First-principles data

At the DFT-r2SCAN level, Cu substituting for Al at the Σ7 (321)[-111] symmetric tilt grain boundary in CsCl-type RuAl (site of lowest segregation energy, one solute atom per 1.00 nm²) shows a nearest Ru neighbor distance of the Cu solute of 2.52 Å, a nearest Al neighbor distance of the Cu solute of 2.60 Å, a Bader charge of solute Cu of -0.09 e, a Hirshfeld magnetic moment of the copper solute of 0.00 μB and a V_Vor(Cu solute) of 13.6 Å3.